Computed values

Compound; Symmetry; Functional; Result
Sr2CuO3; Immm; r2SCAN, from the optical spectrum; plasma energy of the free electrons 2.52 eV
monoclinic KTe2O6; C2/m, monoclinic; r2SCAN, averaged at 300 K; mean hole mass 5.49 mₑ